DFT results

According to r²SCAN+rVV10, one Ag adatom on the Ir(111) surface biaxially compressed by 3% has a distance to the nearest Ir atom (at its lowest site) of 2.73 Å, a height above the clean surface's outermost atom (at its lowest site) of 2.26 Å, a Bader charge (at its lowest site) of 0.27 e, a magnitude of its Hirshfeld spin moment (at its lowest site) of 0.00 μB and an energy in the hcp hollow less that in the fcc hollow of 0.030 eV.